DFT results

With MACE-MPA-0 (machine-learned potential), we obtain for ZnGa4P4S (R3m) a ΔH_f of -0.50 eV per atom.
With r²SCAN, we obtain for W5TaAl2 intermetallic (P-4m2) a ΔH_f of -0.13 eV per atom.